[DFT (PBEsol)] TaNbAs2 (tantalum niobium arsenide) in Imm2, (001) plane strained biaxially by -2.4%: calculated electronic band gap = 0.00 eV
[HSE06 hybrid DFT] Pb3FeNb2O9 (lead iron niobium oxide) in P-3m1, lattice fixed to that of Ba3FeNb2O9 (remark: doubtful): calculated electronic band gap = 1.14 eV